TbCu4Ag [F-43m]
functional: DFT-r2SCAN
permittivity at 633 nm (ε1): -3.0
permittivity at 633 nm (ε2): 22

Ca4ScHf3As8 [R-3m]
functional: DFT-r2SCAN
permittivity at 633 nm (ε1): 6.2
permittivity at 633 nm (ε2): 14

LaRuIrSi2 [I-4m2]
functional: DFT-r2SCAN
permittivity at 633 nm (ε1): 5.9
permittivity at 633 nm (ε2): 15

V6PtIn [Pm-3]
functional: DFT-r2SCAN
permittivity at 633 nm (ε1): -1.2
permittivity at 633 nm (ε2): 31

ordered Ba0.5Ca0.5Zn [Amm2]
functional: DFT-r2SCAN
permittivity at 633 nm (ε1): -6.2
permittivity at 633 nm (ε2): 8.9

SrYb2(PO4)2·2H2O [C2/m]
functional: DFT-r2SCAN
permittivity at 633 nm (ε1): 2.7
permittivity at 633 nm (ε2): 1.2

LaNi2GeP [P4/nmm]
functional: DFT-r2SCAN
permittivity at 633 nm (ε1): 2.7
permittivity at 633 nm (ε2): 13

La4CoNi [P2_1/m]
functional: DFT-r2SCAN
permittivity at 633 nm (ε1): -4.4
permittivity at 633 nm (ε2): 22

Ti2TaCo [P4/mmm]
functional: DFT-r2SCAN
permittivity at 633 nm (ε1): -0.39
permittivity at 633 nm (ε2): 24

MgPtSn2 [P2_1/m]
functional: DFT-r2SCAN
permittivity at 633 nm (ε1): -4.0
permittivity at 633 nm (ε2): 26

Y3Cu2Au [P-3m1]
functional: DFT-r2SCAN
permittivity at 633 nm (ε1): -3.8
permittivity at 633 nm (ε2): 5.4

HoAl3 [R-3m]
functional: DFT-r2SCAN
permittivity at 633 nm (ε1): -0.27
permittivity at 633 nm (ε2): 33

Rh2Zn2B [P4/mbm]
functional: DFT-r2SCAN
permittivity at 633 nm (ε1): 11
permittivity at 633 nm (ε2): 11

Ni2RhPt [I4/mmm]
functional: DFT-r2SCAN
permittivity at 633 nm (ε1): -19
permittivity at 633 nm (ε2): 27

Sc8Ge3Te4Se [R-3m]
functional: DFT-r2SCAN
permittivity at 633 nm (ε1): 4.9
permittivity at 633 nm (ε2): 14

TiMoB3 [Cmcm]
functional: DFT-r2SCAN
permittivity at 633 nm (ε1): -1.6
permittivity at 633 nm (ε2): 23